{"formula": "Pnma SrSnO3(101) on Fd-3m Ge(100), fit 3", "xc": "r2SCAN+rVV10 with HSE06 band edges", "VBM of SrSnO3 relative to Ge [eV]": -3.00, "CBM of SrSnO3 relative to Ge [eV]": -0.101}